{"compound": "otherwise clean Si(001)-2×1 with one C atom in the nearest like top site not bonded to the site", "system": "reaction SiH2Cl* → SiHCl* + H* (decomposition of an adsorbed fragment; the group's H moves to a surface Si atom that is three or more bonds from its site, and its Si atom bonds to a surface C atom that is two bonds from its site) at the two atoms of one dimer (Si-SiH2Cl and Si-Cl), lateral cell area of 2.36 nm²", "method": "transition-state theory on RPBE//r2SCAN+rVV10", "remark": "r2SCAN+rVV10 missed its lab check on barriers; a lower path may exist; the reference surface relaxed to a lower form", "lg(k/s⁻¹) at 400 °C": 1.2}
{"compound": "α-Al2O3(0001) hydroxylated to 5.1 terminal OH/nm² and 5.1 bridging OH/nm²", "system": "reaction O-H* + ZnEt2 → O-ZnEt* + C2H6 (first ligand exchange), lateral cell size 1.37 nm²", "method": "transition-state theory on r2SCAN+rVV10", "remark": "this method missed its lab check on barriers", "log10 of the first-order rate constant in s⁻¹ for barrier crossing from the adsorbed state at 100 °C": 5.3, "log10 of the first-order rate constant in s⁻¹ for barrier crossing from the adsorbed state at 200 °C": 6.7, "log10 of the first-order rate constant in s⁻¹ for barrier crossing from the adsorbed state at 300 °C": 7.6, "log10 of the first-order rate constant in s⁻¹ for barrier crossing from the adsorbed state at 400 °C": 8.2}